thortveitite-type calcium pyroarsenate was studied in an independent-particle absorption spectrum (r²SCAN, shifted to G0W0's gap), where its optical anisotropy Δn (230 nm) equals 0.018, its refractive index n (λ = 230 nm) equals 1.74 and its calculated energy of the absorption threshold above the fundamental gap equals 0.05 eV.

Within HSE06 hybrid DFT, potassium metatitanate in Pna2₁ is found to have a calculated smallest valence-to-conduction band separation at the same k-point of 5.69 eV.

CoSbSe in Pmn21 was studied in r²SCAN+rVV10, where its plasmonic quality factor −ε1/ε2 at 1064 nm equals 0.00, its 1064 nm reflectivity equals 47 %, its light transmittance τv of a layer of thickness 10 nm under daylight illumination equals 20 % and its variation of reflectance R with polarisation at 1064 nm equals 1 points.

Within r²SCAN, for the best-conducting or the mean polarisation, PdAuAl4 in R-3m is found to have an Epl of the lowest plasmon mode (best-conducting or average polarization) of 2.56 eV.